First-principles data

Chevrel phase LiMo₆Se₈ was studied in DFT-r2SCAN, where its wavelength at the reflectance minimum equals 470 nm and its reflectivity at the dip wavelength equals 35 %.
Within DFT-r2SCAN, Mg₄Ni₃Cu (space group P4/mmm, #123) is found to have an unscreened intraband plasma energy of 6.00 eV, a minimum unscreened plasma energy over polarizations of 5.64 eV, a lowest plasmon energy ħω_pl of 14.08 eV, a plasmonic figure of merit −ε′/ε″ at 633 nm of 0.46, a solar absorptance of an opaque sample of 31 % and a visible transmittance T_vis at a film thickness of 10 nm of 31 %.
Within r²SCAN+rVV10, (NH₄)₄P₂O₇ (space group C2/c, #15) is found to have an E above hull of 0.0 meV atom⁻¹, a cohesive energy of 3.97 eV atom⁻¹ and a ρ of 1.65 g/cm^3. Experimentally, it has a density of 1.61 g/cm³.
GaZr2Te4 (space group P2/m) was studied in r²SCAN+rVV10, where its absorptive part ε_2 of the interband dielectric function averaged from 800 to 2500 nm equals 9.8.
copper aluminate (space group I4₁/amd, #141) was studied in r²SCAN+U, where its magnetization M equals 0.0 μB per atom.
Within r²SCAN+rVV10, RaGdAgS3 (space group C2/m) is found to have a ΔE_f of -1.8 eV atom⁻¹.
Within DFT-r2SCAN, V2Ni3Ga (space group Cmmm) is found to have an absorptive part ε_2 of the interband dielectric function averaged from 800 to 2500 nm of 34.
Within r²SCAN+U, Rb₃UCl₇ (space group Cm, #8) is found to have a NN U–Cl separation of 2.66 Å and a NN Rb–Cl separation of 3.18 Å.